Crystal	Case	Functional	Remark	Result
bare (111)-oriented copper surface	C atom (in CO; bonded to O, and to Cu of the surface) of reacted Cr(CO)6 (split into C5CrO5 (on Cu) and CO (on Cu)), θ = 1.14 nm⁻²	RPBE ΔSCF on r2SCAN+rVV10 geometries	its lab check passed, but had no case like this; other products may be lower	C 1s binding energy (referenced to the Fermi level, calibrated to one measured line) 285.97 eV
bare (0001)-oriented cobalt surface	C atom (in C2H6Si; bonded to 3 H and Si; one of 2 alike) of the adsorbed product of the step SiMe3* → SiMe2* + Me* (earlier: SiMe3(NMe2) dissociates at its bond to NMe2), θ = 1.19 nm⁻²	RPBE ΔSCF on r2SCAN+rVV10 geometries	its lab check passed, but had no case like this; the product may have lower forms	C 1s binding energy (referenced to the Fermi level, calibrated to one measured line) 283.84 eV
non-crystalline SiO2 carrying 4.1 OH per nm² of surface	C atom (in C2H6Si; bonded to 3 H and Si; one of 2 alike) of the adsorbed product of the step O-H* + O-SiMe2(NMe2)* → (O)2SiMe2* + HNMe2 (earlier: SiMe2(NMe2)2 binds at O-H and loses NMe2 as HNMe2), θ = 0.69 nm⁻²	HSE06 ΔSCF on r2SCAN+rVV10 geometries	its lab check passed, but had no case like this; one small patch, and a learned potential made the glass; the surface is metastable, as it has a lower form; the product may have lower forms	C 1s core-level binding energy (CLBE, from the surface's pre-adsorption vacuum level, aligned to one measured peak) 290.15 eV
gaseous neopentane	C atom (bonded to 3 H and C; one of 4 alike), isolated molecule	RPBE ΔSCF on r2SCAN+rVV10 geometries	-	C 1s BE (vs. E_vac, one-point calibration to experiment) 290.25 eV; ΔBE(C 1s) vs. gas-phase CH4 (reference C bonded to 4 H) -0.59 eV